Ti4InSn (P-6m2) was studied in r2SCAN, where its D(E) averaged from about 0.2 eV below to about 0.2 eV above EF equals 0.945 states/eV per atom.
Within LDA, Ta2Mn3Al (P4/mmm) (-3.6% biaxial strain in the (110) plane, other dimensions held) is found to have a D(E) averaged from about 0.2 eV below to about 0.2 eV above EF of 0.997 states/eV per atom, a spin polarization ratio near the Fermi energy of -49.91 % and a largest atomic spin magnetic moment of 0.652 Bohr magnetons.